First-principles data

According to r2SCAN, Mg<sub>2</sub>GaVO<sub>6</sub> (R3, rhombohedral) has a modulus of rigidity of 36.0 GPa, an E-modulus of 96.7 GPa, a Poisson's ratio (μ) of 0.34, a theoretical density of 4.42 g/cc, a K of 98.8 GPa and a universal anisotropy factor A<sub>U</sub> of 34.
According to r2SCAN, TiV2C3 (C2/m) has a modulus of rigidity of 219 GPa, an E-modulus of 530 GPa, a Poisson's ratio (μ) of 0.21, a theoretical density of 5.55 g/cc, a K of 302 GPa and a universal anisotropy factor A<sub>U</sub> of 0.04.
According to r2SCAN, SrMgIr<sub>2</sub>Ga<sub>2</sub> (P-3m1, trigonal) has a modulus of rigidity of 45.2 GPa, an E-modulus of 116 GPa, a Poisson's ratio (μ) of 0.28, a theoretical density of 8.98 g/cc, a K of 83.9 GPa and a universal anisotropy factor A<sub>U</sub> of 0.89.
At the r2SCAN level, Sc<sub>2</sub>NiCuC (P4/mmm, tetragonal) shows a modulus of rigidity of 64.3 GPa, an E-modulus of 166 GPa, a Poisson's ratio (μ) of 0.29, a theoretical density of 5.05 g/cc, a K of 128 GPa and a universal anisotropy factor A<sub>U</sub> of 1.0.
At the r2SCAN+U level, double perovskite Ba2MnWO6 (Fm-3m) shows a modulus of rigidity of 68.3 GPa, an E-modulus of 175 GPa, a Poisson's ratio (μ) of 0.28, a theoretical density of 7.28 g/cc, a K of 135 GPa and a universal anisotropy factor A<sub>U</sub> of 0.16.
According to r2SCAN, ordered Ge<sub>0.5</sub>Si<sub>0.5</sub>O<sub>2</sub> (I-4, tetragonal) has a modulus of rigidity of 25.2 GPa, an E-modulus of 58.2 GPa, a Poisson's ratio (μ) of 0.16, a theoretical density of 2.98 g/cc, a K of 26.6 GPa and a universal anisotropy factor A<sub>U</sub> of 0.83.
According to r2SCAN, TiFe<sub>2</sub>Pt<sub>8</sub> (C2/m, monoclinic) has a modulus of rigidity of 81.6 GPa, an E-modulus of 220 GPa, a Poisson's ratio (μ) of 0.35, a theoretical density of 17.5 g/cc, a K of 236 GPa and a universal anisotropy factor A<sub>U</sub> of 0.69.
According to r2SCAN+rVV10, telluronevskite (Bi<sub>3</sub>TeSe<sub>2</sub>) has a modulus of rigidity of 19.6 GPa, an E-modulus of 49.7 GPa, a Poisson's ratio (μ) of 0.27, a theoretical density of 8.00 g/cc, a K of 33.0 GPa and a universal anisotropy factor A<sub>U</sub> of 2.1.
According to r2SCAN, ZrCuSiAs-type LaMnAsO (P4/nmm) has a modulus of rigidity of 42.8 GPa, an E-modulus of 108 GPa, a Poisson's ratio (μ) of 0.26, a theoretical density of 6.15 g/cc, a K of 72.0 GPa and a universal anisotropy factor A<sub>U</sub> of 0.38.
According to r2SCAN, IrPd<sub>2</sub>Zn<sub>3</sub>Ga<sub>3</sub> (P-62m, hexagonal) has a modulus of rigidity of 40.1 GPa, an E-modulus of 110 GPa, a Poisson's ratio (μ) of 0.37, a theoretical density of 10.1 g/cc, a K of 129 GPa and a universal anisotropy factor A<sub>U</sub> of 0.39.
According to r2SCAN, AgVS<sub>2</sub> (P6<sub>3</sub>/mmc, hexagonal) has a modulus of rigidity of 35.3 GPa, an E-modulus of 91.3 GPa, a Poisson's ratio (μ) of 0.29, a theoretical density of 5.30 g/cc, a K of 65.0 GPa and a universal anisotropy factor A<sub>U</sub> of 4.8.
At the r2SCAN level, Y<sub>2</sub>Cu<sub>3</sub>Si (Pmm2, orthorhombic) shows a modulus of rigidity of 36.3 GPa, an E-modulus of 96.0 GPa, a Poisson's ratio (μ) of 0.32, a theoretical density of 5.97 g/cc, a K of 84.2 GPa and a universal anisotropy factor A<sub>U</sub> of 1.1.
At the r2SCAN level, VAu4 (I4/m) shows a modulus of rigidity of 39.3 GPa, an E-modulus of 108 GPa, a Poisson's ratio (μ) of 0.38, a theoretical density of 16.4 g/cc, a K of 146 GPa and a universal anisotropy factor A<sub>U</sub> of 0.87.
According to r2SCAN, Ru2FeGa (Fm-3m) has a modulus of rigidity of 119 GPa, an E-modulus of 306 GPa, a Poisson's ratio (μ) of 0.28, a theoretical density of 10.3 g/cc, a K of 236 GPa and a universal anisotropy factor A<sub>U</sub> of 0.44.
According to r2SCAN, Co<sub>6</sub>Sn<sub>2</sub>B (Fm-3m, cubic) has a modulus of rigidity of 60.1 GPa, an E-modulus of 161 GPa, a Poisson's ratio (μ) of 0.34, a theoretical density of 9.38 g/cc, a K of 167 GPa and a universal anisotropy factor A<sub>U</sub> of 1.5.
According to r2SCAN, ordered Nb<sub>2</sub>W<sub>0.5</sub>Mo<sub>2.5</sub> (P4/mmm, tetragonal) has a modulus of rigidity of 90.6 GPa, an E-modulus of 241 GPa, a Poisson's ratio (μ) of 0.33, a theoretical density of 10.4 g/cc, a K of 238 GPa and a universal anisotropy factor A<sub>U</sub> of 0.59.